Simulation summary

tetragonal Rh2VSn [I4/mmm], neutral Rh monovacancy, Rh-rich conditions / r2SCAN meta-GGA / formation energy: 1.80 eV
tetragonal Fe3Co4Al [P4/mmm], neutral Co monovacancy, Co-rich conditions / r2SCAN meta-GGA / formation energy: 1.99 eV
triclinic BiMnVO5 [P-1], neutral Bi monovacancy, Bi-rich conditions / r2SCAN+U / formation energy: 3.36 eV
10H-ZnS, neutral S monovacancy, 2b site (1/3, 2/3, 0.18), S-rich conditions / r2SCAN meta-GGA / formation energy: 4.01 eV
tetragonal KLiSe [P4/nmm], neutral Se monovacancy, Se-rich conditions / r2SCAN meta-GGA / formation energy: 5.07 eV
beta-SnS [Cmcm], neutral S vacancy, S-rich / r2SCAN+rVV10 (remark: Another defect let the crystal relax to a form that is 8 meV per atom lower, so the crystal is unstable at 0 K, and these numbers are for the undistorted form) / formation energy: 2.31 eV
monoclinic Zr5N6 [C2/m], neutral N monovacancy, 8j, frac. coords. 0.24 0.17 0.24, μ_N at the N-rich limit / r2SCAN meta-GGA / formation energy: 3.69 eV
trigonal BaZn3(BO3)2F2 [P-3], neutral F monovacancy, F-rich conditions / r2SCAN meta-GGA / formation energy: 5.80 eV
orthorhombic La4Ni3O10 [Cmce], neutral La monovacancy, 8f site at (0, 0.2, 0.49), La-rich conditions / r2SCAN+U / formation energy: 9.81 eV
monoclinic AgZnPO4 [P2_1/c], neutral O monovacancy, Wyckoff 4e, x = 0.48, y = 0.54, z = 0.72, oxygen-rich growth conditions / r2SCAN meta-GGA / formation energy: 3.85 eV
rock-salt ScSe [Fm-3m], neutral Sc vacancy, Sc-rich / r2SCAN meta-GGA / formation energy: 0.21 eV
1T-HfSe2 [P-3m1], neutral Se vacancy, Se-rich / r2SCAN+rVV10 / formation energy: 3.69 eV
monoclinic BaRh2Si2 [P2_1/c], neutral Si monovacancy, Wyckoff 4e, x = 0.44, y = 0.65, z = 0.68, silicon-rich growth conditions / r2SCAN meta-GGA / formation energy: 3.15 eV
orthorhombic V6Si5 [Ibam], neutral Si monovacancy, Wyckoff position 4a at (0, 0, 0.25), Si-rich limit / r2SCAN meta-GGA / formation energy: 2.66 eV
tetragonal CuHg2GaTe4 [I-42m], neutral Hg monovacancy, Hg-rich conditions / r2SCAN+rVV10 / formation energy: 0.51 eV
Co20Al3B6 [Fm-3m], neutral B vacancy, B-rich / r2SCAN meta-GGA / formation energy: 1.56 eV
tetragonal TaNb2O6 [P4_2/mnm], neutral Ta monovacancy, Ta-rich conditions / r2SCAN meta-GGA / formation energy: 3.17 eV
tetragonal ordered Hg0.5Cd0.5Te [P-4m2], neutral Hg monovacancy, Hg-rich conditions / r2SCAN+rVV10 / formation energy: 1.49 eV
orthorhombic Rh2Si [Pnma], neutral Si monovacancy, Si-rich conditions / r2SCAN meta-GGA / formation energy: 3.65 eV
cubic YbIn3 [Pm-3m], neutral In monovacancy, In-rich conditions / r2SCAN meta-GGA / formation energy: 1.15 eV
monoclinic Ag2Ti4O9 [C2/m], neutral Ag monovacancy, Ag-rich chemical potentials, position 4i, (x, y, z) = (0.02, 0, 0.38) / r2SCAN meta-GGA / formation energy: 0.76 eV
triclinic LiH2C5O4 [P-1], neutral C monovacancy, C-rich chemical potentials, position 2i, (x, y, z) = (0.25, 0.43, 0.88) / r2SCAN meta-GGA / formation energy: 1.51 eV
tetragonal Be2GeSiP4 [I-4], neutral P monovacancy, P-rich conditions / r2SCAN meta-GGA / formation energy: 3.18 eV
trigonal ZrNb3Ga2C2 [P3m1], neutral C monovacancy, 1c position, (x, y, z) = (2/3, 1/3, 0.41), carbon-rich regime / r2SCAN meta-GGA / formation energy: 2.60 eV